DFT results

compound, symmetry, case, functional, remark, result
BeSiSb₂, I4̄2d, -, LDA, -, theoretical min. direct gap 0.827 eV
Y₃GeTe₂, Immm, -, PBEsol, -, average volume per atom 27 Å^3/atom
ZnAgPt₂Sc₄, R3̄m, "(112̄0) surface plane, 9.3 Å film", HSE06, doubtful: it includes the strain energy of another functional's geometry, surface energy γ 1.3 J/m²
TaO2, P21/c, "(001) surface, 10.1 Å film", MACE-MPA-0 (machine-learned potential), -, surface energy γ 0.8 J/m²
Cd₃Mg₂S₄Se, Imm2, "(010) surface plane, 8.2 Å film", r²SCAN+rVV10, -, theoretical band gap Eg 2.2 eV
V₂O₃F₃, P1, "niobium substitutional on vanadium (site 1 of 4), 1 in 12", r²SCAN+rVV10, -, net magnetic moment of the simulation cell (spin only) 6 μB; largest atomic spin magnetic moment 0.773 μB
TiPo, P6₃/mmc, "(101̄0) surface plane, 9.7 Å film", PBEsol, -, D(E) averaged from about 0.2 eV below to about 0.2 eV above EF 1.316 states/eV per atom
Bi₂Ca₂Sr₂S, I4/mmm, "(100) surface plane, 5.2 Å film", PET-MAD-S 1.6 (machine-learned potential), -, surface energy γ 0.5 J/m²